First-principles data

Compound  Theory  Adsorbate net charge from Bader charge analysis [e]  Work function change upon adsorption at one adsorbate per 1.09 nm² [eV]  Harmonic ν$_{max}$ of the adsorbate [cm-1]
Ir(CH$_2$CHCH$_2$)/Ir(211) adsorption system  rev-vdW-DF2  0.01  -0.65  3085